First-principles data

We ran DFT (PBEsol) on orthorhombic PbGe2Si5 [No. 25] (at 8 GPa) and found that its mean atomic volume is 20.7 Å³ per atom.